Calculated properties

PBEsol predicts that orthorhombic Ca2SmIr (space group Cmcm) has an E_form of -0.29 eV atom⁻¹.
SevenNet-0 (machine-learned potential) predicts that Cd4SeS3 (space group Cmmm) has an E_form of -0.50 eV atom⁻¹.
PET-OMAD-S (machine-learned potential) predicts that MoRh2Al5 (space group Cm) has an E_form of -0.50 eV atom⁻¹.
PBEsol gives Si5Se6 (space group C2/m) an E_form of -0.11 eV atom⁻¹.
PET-OMAD-S (machine-learned potential) predicts that hexagonal Mo2Ga2C (space group P6_3/mmc) has an E_form of -0.19 eV atom⁻¹.
PET-OMAD-S (machine-learned potential) predicts that ZnMg2S2Se (space group C2) has an E_form of -1.11 eV atom⁻¹.
r²SCAN gives tetragonal CuGaTe2 (space group I4/mcm) an E_form of 0.13 eV atom⁻¹. When CuGaTe2 (I-42d) is measured, the formation enthalpy is -168.2 kJ/mol, or -0.4358 eV/atom.
r²SCAN gives tetragonal RbMg4As3 (space group P4/mmm) an E_form of -0.81 eV atom⁻¹.
r²SCAN+SOC gives tetragonal V2PdLi (space group P4/mmm) an E_form of 0.09 eV atom⁻¹.
MACE-MPA-0 (machine-learned potential) gives orthorhombic Ru3Rh (space group Pmm2) an E_form of 0.01 eV atom⁻¹.
HSE06 gives tetragonal ZrVCu2Pb4 (space group P4mm) an E_form of 0.04 eV atom⁻¹.
SevenNet-l3i5 (machine-learned potential) predicts that trigonal Ca2SF2 (space group P-3m1) has an E_form of -3.21 eV atom⁻¹.
r²SCAN+rVV10 predicts that trigonal Hf3S5Te (space group P3m1) has an E_form of -1.72 eV atom⁻¹.
LDA predicts that hexagonal Ti4AuAsP2 (space group P-6m2) (remark: doubtful: it includes the strain energy of another functional's geometry) has an E_form of -0.97 eV atom⁻¹.
PBEsol predicts that monoclinic Cu2HfZr2S8 (space group C2/m) has an E_form of -1.11 eV atom⁻¹.
SevenNet-0 (machine-learned potential) gives trigonal Al3Ga3N5As (space group P3m1) an E_form of -0.80 eV atom⁻¹.
r²SCAN gives Li2MgY3S6 (space group C2/m) an E_form of -2.08 eV atom⁻¹.
PET-OMat-S (machine-learned potential) gives orthorhombic Fe4CoNi2 (space group Fmm2) an E_form of 0.00 eV atom⁻¹.
HSE06 predicts that tetragonal Ti2Ru4Ni2B (space group I4/mmm) has an E_form of -0.48 eV atom⁻¹.
PBEsol predicts that monoclinic Ni2GaS3 (space group Cc) has an E_form of -0.50 eV atom⁻¹.
r²SCAN gives triclinic RbSeO4F (space group P-1) (remark: doubtful: it includes the strain energy of another functional's geometry) an E_form of -0.95 eV atom⁻¹.
PET-OMat-S (machine-learned potential) gives Ru3Al2Co7 (space group P3m1) an E_form of -0.01 eV atom⁻¹.
PET-MAD-S 1.6 (machine-learned potential) predicts that monoclinic BaLiBiTe3 (space group P2_1/m) has an E_form of -1.11 eV atom⁻¹.
PET-OMat-S (machine-learned potential) gives trigonal NbMo2S3Se3 (space group P3m1) (remark: doubtful: it includes the strain energy of another functional's geometry) an E_form of -0.80 eV atom⁻¹.
r²SCAN+rVV10 gives hexagonal Hf4C2TeSe (space group P-6m2) an E_form of -1.19 eV atom⁻¹.
PET-MAD-S 1.6 (machine-learned potential) gives wurtzite HgS (remark: doubtful: it includes the strain energy of another functional's geometry) an E_form of -0.23 eV atom⁻¹. Experimentally, HgS (P3121) has a formation enthalpy of -58.2 kJ/mol (298 K, red form).
HSE06 predicts that rhombohedral SrPbF6 (space group R-3) has an E_form of -2.81 eV atom⁻¹.
PBEsol predicts that LaGa2Si2 (space group P-3m1) has an E_form of -0.38 eV atom⁻¹.
PBEsol predicts that orthorhombic NiTe5 (space group Cmmm) has an E_form of -0.02 eV atom⁻¹.
r²SCAN predicts that monoclinic Lu4Te3S4 (space group C2/m) has an E_form of -1.88 eV atom⁻¹.
BEEF-vdW predicts that rhombohedral Y3Co7Pt2 (space group R-3m) (remark: doubtful: it includes the strain energy of another functional's geometry) has an E_form of -0.30 eV atom⁻¹.
WC predicts that Ni6AgAu (space group P4/mmm) (spins ferromagnetic) (remark: doubtful: it includes the strain energy of another functional's geometry) has an E_form of 0.19 eV atom⁻¹.